Computed values

| Formula | Space group | System | Functional | Remark | Result |
|---|---|---|---|---|---|
| monoclinic NbW2Mo4 | C2/m | +1.6% uniaxial strain parallel to [001] | r2SCAN | doubtful | energy relative to the unstrained cell 3.507 meV/atom |
| hexagonal NaCaLuH6 | P-6 | -0.8% (11-20) biaxial strain | BEEF-vdW | - | energy relative to the unstrained cell 0.648 meV/atom; mean in-plane stress, positive in tension -0.952 GPa |
| K5AgO2Se | P4/mmm | -1% uniaxial strain along [001] | PET-OMat-S+D3(BJ) (machine-learned potential) | - | energy relative to the unstrained cell 0.524 meV/atom; uniaxial stress, positive in tension -0.592 GPa |
| eta-AuSn4 | Ccce | shear strain of +4.5% between the [010] and [001] directions | PBEsol | doubtful | energy relative to the unstrained cell 0.901 meV/atom |
| orthorhombic CaZrO3 | Pnma | -0.8% uniaxial strain along [010] | rigid-ion Morse (force field) | - | energy relative to the unstrained cell 0.835 meV/atom; uniaxial stress, positive in tension -2.607 GPa |
| SC16 GaAs | - | -4.5% uniaxial strain parallel to [111] | HSE06 | - | energy relative to the unstrained cell 17.65 meV/atom; uniaxial stress, positive in tension -5.918 GPa |
| tetragonal Ga3Al2P2Sb3 | I-4m2 | shear strain of +1.5% between the [110] and [001] directions | PBEsol | - | energy relative to the unstrained cell 0.776 meV/atom; shear stress 0.658 GPa |
| cubic Mg6SnSiNF | F-43m | -1.6% uniaxial strain parallel to [111] | LDA+SOC | - | energy relative to the unstrained cell 1.449 meV/atom; uniaxial stress, positive in tension -1.868 GPa |